crystal  space group  case  theory  remark  electron effective mass [m_0]
α-lithium aluminium oxide  -  +1.5% biaxial (0001) strain at constant perpendicular cell length  PBEsol  -  0.50
HfSi7C8  Pm  -  r2SCAN  -  0.60
ordered InSe0.75S0.25  -  ultrathin sheet  PBE  -  0.20
Na3LiNb4O12  C2  -1.5% biaxial strain parallel to (001)  r2SCAN  doubtful  2.93
cubic SrZrO3  Pm-3m  -  revPBE  -  0.51
InAlO3  R3m  -  PBEsol  -  0.26
Pb8S2Se3Te3  Pm  -  PBE  -  0.51
KScHf2O6  Amm2  at 10 GPa  PBEsol  doubtful  2.60
Hf2ZrGeSi2N8  C2  -  vdW-DF-cx  doubtful: the differences between the cells may be largely numerical noise or rounding  0.63
CaVAsO6  Cm  -  PBEsol  doubtful  4.50
NaLaSn2O6  I-42m  -  mBJ  -  0.41
Ag2TaNbO6  R3  +3.6% biaxial (0001) strain at constant perpendicular cell length  TPSS  -  0.76
ScGaAlN3  I4mm  at the lattice parameters of ScInAlN3  mBJ  doubtful  0.46
TiPtS4  P2/m  -  r2SCAN  doubtful  0.44
Rb2K2Se3S3  Cm  -  PBE  -  0.53
Cs2AuInCl6  Pmn2_1  -  PBE  -  0.63